compound	method	remark	result
Ta2Si (101) [I4/mcm] on top of AlGaN2 (010) [Pmc21] [wurtzite (10-10)], coincidence cell 2	r2SCAN+rVV10	this method failed a lab check: work of separation	work of separation 2.51 J m⁻²
Sr3SiO (100) [Pnma] on top of Sr3GeO (100) [Pnma]	r2SCAN+rVV10	-	work of separation 1.53 J m⁻²; shortest interfacial contact distance 2.54 Å; interface dipole Δ -0.0893 eV
TaS2 (0001) [P63/mmc] on top of Sm (0001) [P63/mmc]	r2SCAN+rVV10	-	work of separation 3.08 J m⁻²; shortest interfacial contact distance 2.65 Å; interfacial contact potential 2.72 eV
La2BiO2 (103) [I4/mmm] on top of Si (110) [Fd-3m], coincidence cell 4	r2SCAN+rVV10	this method failed a lab check: work of separation	work of separation 1.54 J m⁻²
MgS (100) [Fm-3m] on top of LaAlO3 (10-14) [R-3c]	r2SCAN+rVV10	-	work of separation 1.13 J m⁻²; shortest interfacial contact distance 1.99 Å; interface dipole Δ 0.410 eV
BaTe (100) [Fm-3m] on top of Rb2Te (111) [Fm-3m]	r2SCAN+rVV10	-	work of separation 0.311 J m⁻²; shortest interfacial contact distance 3.44 Å; interface dipole Δ 1.28 eV
MgF2 (110) [P42/mnm] on top of HgF2 (100) [Fm-3m], coincidence cell 2	r2SCAN+rVV10	-	work of separation 1.19 J m⁻²; shortest interfacial contact distance 1.97 Å; interface dipole Δ 0.746 eV
SnSe2 (0001) [P-3m1] on top of SrTiN2 (001) [P4/nmm]	r2SCAN+rVV10	-	work of separation 0.631 J m⁻²; shortest interfacial contact distance 3.15 Å; interface dipole Δ 2.58 eV
TiSb2 (101) [I4/mcm] on top of ZrO2 (001) [P42/nmc]	r2SCAN+rVV10	this method failed a lab check: work of separation	work of separation 0.906 J m⁻²
Sc2C (01-11) [P-3m1] on top of AlN (10-10) [P63mc]	r2SCAN+rVV10	this method failed a lab check: work of separation	work of separation 2.33 J m⁻²
Fm-3m CaS(100) on P-421m BaS3(100)	r2SCAN+rVV10	-	work of separation 0.509 J m⁻²; shortest interfacial contact distance 2.73 Å; interface dipole Δ -0.552 eV
PbS (100) [Fm-3m] on top of AlInAs2 (100) [P-4m2] [zincblende (110)], coincidence cell 4	r2SCAN+rVV10	-	work of separation 0.629 J m⁻²; shortest interfacial contact distance 2.27 Å; interface dipole Δ -1.31 eV
SrTe (100) [Fm-3m] on top of ZrO2 (11-1) [P21/c]	r2SCAN+rVV10	-	work of separation 0.611 J m⁻²; shortest interfacial contact distance 2.44 Å; interface dipole Δ -0.273 eV
KMgF3 (100) [Pm-3m] on top of CaS (100) [Fm-3m], coincidence cell 2	r2SCAN+rVV10	-	work of separation 0.528 J m⁻²; shortest interfacial contact distance 2.41 Å; interface dipole Δ 0.0274 eV
NbP (103) [I41md] on top of InF3 (10-14) [R-3c], coincidence cell 2	r2SCAN+rVV10	this method failed a lab check: work of separation	work of separation 1.21 J m⁻²
NaCl (110) [Fm-3m] on top of AlGaN2 (100) [Pmc21] [wurtzite (11-20)]	r2SCAN+rVV10	-	work of separation 0.721 J m⁻²; shortest interfacial contact distance 2.25 Å; interface dipole Δ -1.83 eV
YF3 (010) [Pnma] on top of BN (0001) [P63/mmc]	r2SCAN+rVV10	-	work of separation 0.268 J m⁻²; shortest interfacial contact distance 2.82 Å; interface dipole Δ 0.148 eV
CaS (100) [Fm-3m] on top of RbErS2 (0001) [R-3m]	r2SCAN+rVV10	-	work of separation 0.154 J m⁻²; shortest interfacial contact distance 3.60 Å; interface dipole Δ 0.351 eV
Ta2O5 (110) [C2/c] on top of MoO3 (100) [Pnma]	r2SCAN+rVV10	-	work of separation 0.378 J m⁻²; shortest interfacial contact distance 2.24 Å; interface dipole Δ 0.301 eV
Fd-3m Ge(111) on Fm-3m Mg2Sn(111)	r2SCAN+rVV10	-	work of separation 1.15 J m⁻²; shortest interfacial contact distance 2.66 Å; interface dipole Δ 1.58 eV
CdF2 (111) [Fm-3m] on top of ZnF2 (100) [P42/mnm], coincidence cell 2	r2SCAN+rVV10	-	work of separation 0.783 J m⁻²; shortest interfacial contact distance 1.95 Å; interface dipole Δ -1.04 eV
RbCl (100) [Fm-3m] on top of HfO2 (11-1) [P21/c]	r2SCAN+rVV10	-	work of separation 0.427 J m⁻²; shortest interfacial contact distance 2.69 Å; interface dipole Δ -1.17 eV
Fm-3m Pd(110) on Im-3m Mo(110), fit 3	r2SCAN+rVV10	-	work of separation 4.50 J m⁻²; shortest interfacial contact distance 2.44 Å; interfacial contact potential 0.234 eV
LiF (100) [Fm-3m] on top of ZnS (100) [F-43m], coincidence cell 2	r2SCAN+rVV10	-	work of separation 0.442 J m⁻²; shortest interfacial contact distance 2.15 Å; interface dipole Δ -1.11 eV
P63/mcm Sc5Si3(10-11) on P-3m1 PtSe2(0001), fit 2	r2SCAN+rVV10	-	work of separation 1.62 J m⁻²; shortest interfacial contact distance 2.49 Å; interfacial contact potential -1.55 eV
Pt2Si (101) [I4/mmm] on top of CaO (100) [Fm-3m]	r2SCAN+rVV10	this method failed a lab check: work of separation	work of separation 1.10 J m⁻²
I4/mmm Pt2Si(100) on I4/mmm Ba2PbO4(001)	r2SCAN+rVV10	this method failed a lab check: work of separation	work of separation 1.17 J m⁻²
Fm-3m LiF(100) on F-43m ZnSe(100)	r2SCAN+rVV10	-	work of separation 0.387 J m⁻²; shortest interfacial contact distance 2.19 Å; interface dipole Δ -1.38 eV
BaTiO3 (100) [P4mm] on top of PbS (110) [Fm-3m]	r2SCAN+rVV10	-	work of separation 0.888 J m⁻²; shortest interfacial contact distance 2.49 Å; interface dipole Δ 0.303 eV
NaCl (100) [Fm-3m] on top of Cu2CdSnS4 (001) [I-42m]	r2SCAN+rVV10	-	work of separation 0.362 J m⁻²; shortest interfacial contact distance 2.79 Å; interface dipole Δ -0.666 eV
Ta2N (10-10) [P-31m] on top of ZrSe3 (001) [P21/m]	r2SCAN+rVV10	this method failed a lab check: work of separation	work of separation 2.11 J m⁻²
WC (10-10) [P-6m2] on top of LaRu2 (111) [Fd-3m]	r2SCAN+rVV10	-	work of separation 3.58 J m⁻²; shortest interfacial contact distance 2.06 Å; interfacial contact potential 2.84 eV